Calculated properties

When H2 adsorbed on amorphous Si3N4 with 4.3 NH2 and 4.3 NH per nm², carrying the product of Mo(MeCp)(CO)2(NO) → Mo(MeCp)(CO)(NO)* + CO (cell footprint 1.16 nm²) is calculated with optB88-vdW//r2SCAN+rVV10 (remark: not checked against measurements; one patch of a glass that a learned potential made; the reference surface relaxed to a lower form; the slab has a lower form), the molecular adsorption energy (negative if bound) is -0.11 eV.

We ran optB88-vdW//r2SCAN+rVV10 on (1-ethyl-1,4-cyclohexadiene)(ethylbenzene)ruthenium adsorbed on a full inhibitor layer of (dimethylamino)trimethylsilane (bound by SiMe3(NMe2) → SiC5H14N* + ½ H2; 1.9 per nm²) on clean (0001) facet of Ru (cell footprint 1.57 nm²) (remark: not checked against measurements) and found that its molecular adsorption energy (negative if bound) is -0.95 eV.

We ran optB88-vdW//r2SCAN+rVV10 on Mo(CO)6 adsorbed on a full inhibitor layer of butylamine (bound by BuNH2 → C4H10N* + ½ H2; 5.6 per nm²), less one molecule per cell, on bare TiN(100) (1.78 nm² cell) (remark: not checked against measurements; the adsorbed precursor has a lower state, perhaps behind a barrier) and found that its molecular adsorption energy (negative if bound) is -0.47 eV.

When Mo(C6H6)2 adsorbed on a full inhibitor layer of butanethiol (bound by BuSH → C4H9S* + ½ H2; 6.1 per nm²) on clean (110) facet of W (cell footprint 1.48 nm²) is calculated with transition-state theory on r2SCAN+rVV10 (remark: not checked against measurements; a structure isn't fully relaxed; with estimated vibrations), the Arrhenius activation energy of molecular desorption (250 °C) is 0.38 eV, the log10 of the prefactor of molecular desorption in s⁻¹ (250 °C) is 16.4, the log10 of the rate constant of molecular desorption in s⁻¹ (150 °C) is 11.8 and the log10 of the rate constant of molecular desorption in s⁻¹ (250 °C) is 12.7.